Computed values

Calculations on ordered ZrSe0.5S0.5 (Imma) with GGA-PBEsol yield a density of states within about 0.4 eV of the Fermi level of 0.615 states/eV per atom.

With r2SCAN+D3(BJ)-ATM, we obtain for Cs at the Ba position in BaRhIrSn2 (I-4m2) (1 in 5) a substitution energy of 2.13 eV.

With GGA-PBEsol, we obtain for the (100) face of ScRu2Ga2 (P4/mbm) (3.5 Å film) a surface energy of 1.92 J/m².

With r2SCAN+D3(BJ)-ATM, we obtain for the (100) face of ZrMo2B4 (Immm) (7.8 Å film) a surface energy of 3.39 J/m².

Calculations on the (100) surface of La3Cu2Sn2 (Immm) (8.8 Å film) with HSE yield a work function of 3.08 eV.

With GGA-PBEsol, we obtain for a sheet of Cu2SnCl6 an ionization energy of 5.97 eV.

Calculations on YZnGa2 (P4/mmm) with r2SCAN+SOC yield a density of states within about 0.4 eV of the Fermi level of 0.319 states/eV per atom.

Calculations on Pt4Cu2InGa (I4/mmm) with OFR2 yield a formation energy of -0.42 eV per atom.

Calculations on N at the O position (site 5 of 6) in CdZn5O6 (Cm) (8.33% N) with TPSSh yield a net spin moment of the cell of 1 μB and a largest spin moment on one atom of 0.431 μB.

Calculations on TiV2Ir (Ama2) with PET-OMAD-S (machine-learned potential) (remark: without LO-TO splitting) yield a highest zone-center phonon of 353 cm⁻¹.

With SCAN, we obtain for the (101) surface of Cs2GeCl4Br2 (I4/mmm) (11.9 Å film) an ionization energy of 6.48 eV.

Calculations on a neutral vacant Hf site in Ca3YHf2As6 (C2/m) (36-atom cell) with HSE12s yield a density of states within about 0.4 eV of the Fermi level of 0.367 states/eV per atom.